Calculated properties

1. wurtzite gallium(III) nitride, (V_N–Zn_Ga) defect complex, charge +1, spin 1/2, about Cs symmetry, nucleus: Ga with 4 N at 1.93 to 1.98 Å, 3.07 Å from the atom with the most spin, mean of 2 alike: DD-PBE0 on HSE06 geometries (remark: this charge is never the stable one; rough, as it's sensitive to the k-mesh; the isotropic part lacks core polarization) ⁶⁹Ga isotropic hyperfine coupling 22.3 MHz, anisotropic part (A∥ − a_iso)/2 of the ⁶⁹Ga hyperfine interaction 1.62 MHz
2. Al2O3/In0.5Ga0.5As(001) stack (cation-terminated substrate), As atom (bonded to 1 Si at 2.41 Å, 1 Ga at 2.61 Å and 2 In at 2.67 to 2.73 Å; bonded to the added Si; 1.9 Å into the In0.5Ga0.5As from the interface) at a Ga dangling bond (backed by two As and one O) with Si in place of the Ga (charge +2; 0.9 Å into the In0.5Ga0.5As from the interface) in a stack: r2SCAN ΔSCF on HSE06 geometries (remark: atoms' shifts narrowly missed their lab check; one small model of the interface; the alloy is an ordered stand-in; includes a wider rearrangement of the stack; the defect has rebonded away from its first site) As 3d CLS vs. the mean BE in the defect-free In0.5Ga0.5As interior 1.09 eV
3. VN (vanadium mononitride) (P-6m2, #187), Cd diffusing by the vacancy mechanism, substitutional on the N site, paired with V_N: PBEsol on r2SCAN geometries (remark: not checked against measurements; a structure wasn't relaxed in its final electronic state; an upper bound; activation energies built on it missed their lab check) migration barrier within the (001) plane 3.49 eV, upper bound on the 3D migration barrier 4.03 eV, peak energy of the highest impurity–vacancy exchange step, measured from the most strongly bound impurity–vacancy pair 1.68 eV
4. OH-terminated amorphous HfO2 (6.7 OH nm⁻²), band of the Hf-O stretch of OH bonded to two Hf (one mode per cell) at the reacting site before the step O-H* + O-HfCl3* → (O)2HfCl2* + HCl (earlier: HfCl4 binds at O-H and loses Cl as HCl), cell covering 1.2 square nanometres: r2SCAN+rVV10 (remark: one small patch, and a learned potential made the glass) avg. bond length (stretching bonds) 2.100 Å, longitudinal Cartesian force constant between the bonded atoms 8.5 eV/Å²